Calculated properties

1. amorphous HfO₂ with 6.7 OH groups/nm², surface Hf atom (bonded to 6 O, and to N of the adsorbate; 3.0 Å below the adsorbate-free surface's top heavy atom) beside reacted Zr(NMe2)4 (turned into C8H25N4Zr (with H from the slab, on Hf and O)), coverage 0.84 per nm²: HSE06 ΔSCF on r²SCAN+rVV10 geometries (remark: its lab check passed, but had no case like this; one small patch, and a learned potential made the glass; other products may be lower; less sure for a transition metal in a compound) EB(Hf 4f7/2) − EB(substrate Hf 4f7/2) 0.41 eV